r²SCAN run on Ag4 P10 Sn1 [R3m] (remark: metallic, and in good metals electrons carry most of the heat) finished: B/G = 1.80, longitudinal sound velocity = 4.98 km s⁻¹, transverse speed of sound = 2.81 km s⁻¹, mean sound velocity vm = 3.13 km s⁻¹, Debye temperature TD = 342 K, minimum lattice thermal conductivity κ_min = 0.80 W/(m·K)
HSE run on Tl3Mn2CrSe6 [C2/m] finished: calculated bandgap = 0.0 eV
r²SCAN run on Pd4 Sc1 Zn3 [R-3m] finished: volume-specific absorption cross-section σ_abs/V of a small sphere in H₂O (400–700 nm) = 21 μm²/μm³, volume-specific absorption cross-section σ_abs/V of a small sphere in H₂O (700–1350 nm) = 6.8 μm²/μm³
r²SCAN+rVV10 run on Br8 Hg2 Ir1 [C2/m] finished: magnetic moment = 0.0 μB per atom
r²SCAN+rVV10 run on BaSn2Bi2 [R-3m] finished: volume-specific absorption cross-section σ_abs/V of a small sphere in H₂O (400–700 nm) = 7.8 μm²/μm³, volume-specific absorption cross-section σ_abs/V of a small sphere in H₂O (700–1350 nm) = 2.5 μm²/μm³
r²SCAN run on Cd1 Ir1 O6 Sr3 [R-3c] finished: average atomic basin volume of strontium from Bader analysis = 16.2 Å3, average atomic basin volume of cadmium from Bader analysis = 16.0 Å3, average atomic basin volume of iridium from Bader analysis = 11.7 Å3, average atomic basin volume of oxygen from Bader analysis = 13.4 Å3
r²SCAN+U run on Fe1 O7 P2 [C2/m] finished: effective hole mass parallel to a = 1.6 mₑ, effective mass of holes in the b direction = 1.8 mₑ
r²SCAN+rVV10 run on calcium hydroxide bromide [C2/m] finished: electron effective mass along the b axis = 0.35 mₑ, electron effective mass m* along a direction tilted 19° from the reciprocal axis a* = 0.38 mₑ, electron mass 19° off the c-axis = 0.40 mₑ
r²SCAN+rVV10 run on C12H10N4O3 [P-1] finished: energy above the ground-state hull = 306 meV/atom, atomization energy per atom = 5.08 eV/atom, density = 1.58 g/cm3
r²SCAN run on Ir3 Mg1 Nb2 Sb3 [Cc] finished: mean Bader charge on magnesium atoms = 1.64 e, mean Bader charge on niobium atoms = 1.43 e, mean Bader charge on iridium atoms = -1.60 e, mean Bader charge on antimony atoms = 0.10 e
r²SCAN run on Ag3 Mg9 Sr1 [C2/m] finished: number of 4d electrons per silver atom in filled states = 9.9, centre of gravity of the occupied Ag 4d states with respect to the Fermi energy = -5.22 eV
r²SCAN + spin-orbit coupling run on C10H10O6 [P-1] finished: spin-splitting energy ΔE (VB) = 0.00 meV, valence-band spin-splitting coefficient α = 0.00 eV Å, spin splitting ΔCB = 0.00 meV, conduction band spin splitting parameter αc = 0.00 eV Å
r²SCAN run on Zr3NbPd2 [P4/mmm] finished: average atomic basin volume of zirconium from Bader analysis = 15.6 Å3, average atomic basin volume of niobium from Bader analysis = 22.5 Å3, average atomic basin volume of palladium from Bader analysis = 22.9 Å3
r²SCAN run on SrPt2In2 [P21/m] finished: cell volume per atom = 23 Å³/atom
r²SCAN run on Pd1 Y3 Zn8 [R3m] finished: yttrium 4d density of states at the Fermi energy per eV per yttrium atom = 0.93, palladium 4d density of states at the Fermi energy per eV per palladium atom = 0.17, zinc 3d density of states at the Fermi energy per eV per zinc atom = 0.011
r²SCAN run on Ir6 Mg1 Si4 [P-6m2] finished: formation energy = -0.7 eV/atom